First-principles data

| compound | system | theory | remark | result |
|---|---|---|---|---|
| unsupported (101) nanosheet comprising 6 cationic layers of t-ZrO$_2$ (P42/nmc) | indexed on a 3.6 × 3.6 × 5.2 Å cell, bare, doped with 1 Al for Zr and 1 interstitial H per 45 Å² cell, dopants in the second cation layer | r2SCAN on r2SCAN+rVV10 geometries | not checked against measurements | solution energy (taking up corundum and H2O and giving off monoclinic ZrO2) 0.713 eV per Al; change on doping in the vacuum-level step (face near the dopants minus far face) -0.25 eV |
| freestanding (001)-oriented HfO$_2$ thin film 6 cation layers thick, cut from the ferroelectric orthorhombic Pca2_1 phase | polar axis c, 1×2 cell, with 2 × (OH⁻ added on the positive face and H⁺ added on the negative face), doped with 1 Al for Hf and 1 F for O per 52 Å² cell, dopants in the outermost cation layer at the polarization's negative face | LDA on r2SCAN+rVV10 geometries | not checked against measurements | solution energy (taking up corundum and HF and giving off monoclinic HfO2 and H2O) -1.603 eV per Al |